Computed values

SrMnO4 (P21/c) by r²SCAN+U shifted to the HSE06 gap => static refractive index n(0) 2.15, electronic contribution to the dielectric constant 4.60, refractive index at 589 nm 2.52, long-wavelength birefringence 0.174, birefringence Δn at 589 nm 0.459, optical absorption edge at 1 μm⁻¹ (direct transitions only) 1.77 eV
Ga(HF2)F2 (C2/c) by r²SCAN+rVV10 shifted to the HSE06 gap => static refractive index n(0) 1.44, electronic contribution to the dielectric constant 2.07, refractive index at 589 nm 1.44, long-wavelength birefringence 0.053, birefringence Δn at 589 nm 0.054, Abbe number Vd 110
Mg2(O2)F5 (Cmmm) by r²SCAN shifted to the HSE06 gap => static refractive index n(0) 1.80, electronic contribution to the dielectric constant 3.24, refractive index at 589 nm 2.13, long-wavelength birefringence 0.587, birefringence Δn at 589 nm 1.000, optical absorption edge at 1 μm⁻¹ (direct transitions only) 2.25 eV
K2SmTbO4 (P2/m) by r²SCAN shifted to the HSE06 gap => static refractive index n(0) 1.82, electronic contribution to the dielectric constant 3.31, refractive index at 589 nm 1.85, long-wavelength birefringence 0.082, birefringence Δn at 589 nm 0.089, Abbe number Vd 39